First-principles data

r2SCAN meta-GGA gives tetragonal MnRhAu2 (I-4m2) a ⟨q_Bader⟩(Mn) of 1.03 e, a ⟨q_Bader⟩(Rh) of -0.21 e and a ⟨q_Bader⟩(Au) of -0.41 e.

r2SCAN meta-GGA gives hexagonal Pd3Zn3Al2 (P-62m) a bandwidth of hyperbolic dispersion of 0.00 eV and an average interband ε₂ between 800 and 2500 nm of 29.

r2SCAN meta-GGA predicts that monoclinic Y3Pt4In2 (C2/m) has an occupation n_4d per Y atom of 1.9, an occupied Y 4d band center relative to the Fermi level of -2.79 eV, an occupation n_5d per Pt atom of 9.0, an occupied Pt 5d band center relative to the Fermi level of -3.45 eV, an occupation n_5s per In atom of 1.2 and an occupied In 5s band center relative to the Fermi level of -6.32 eV.

r2SCAN meta-GGA gives Hf5Ge3N (P63/mcm) an average interband ε₂ between 800 and 2500 nm of 26.